Simulation summary

w-Al0.67Sc0.33N(0001) capacitor (Al(111) electrodes, shorted, V = 0), 8 cation planes thick, ordered alloy with zigzag chains of the rarer cation, fcc Al strained to fit the film, abrupt single-domain model, with 1/3 N removed and 1/3 O added for each outermost cation at its top interface, polarized away from the top interface / r²SCAN+rVV10 (remark: not checked against measurements) / mid-film out-of-plane polarization as a fraction of the bulk value 101 %